DFT results

formula, space group, case, functional, remark, specific surface energy [J/m^2]
Mg3CdV4F16, Immm, (100) surface, r²SCAN+U, -, 0.67
TcHg₇GeAs₆P₆, "R3, no. 146", (0001) face, r²SCAN+rVV10, perhaps lowered by a distortion, 0.35
Cu15TaNb4S20, P-4, "(001) surface, another cut", r²SCAN, may be polar, 0.66
Ti₂Ir₂SnTe, "I4̄2d, no. 122", (102) face, r²SCAN, -, 1.71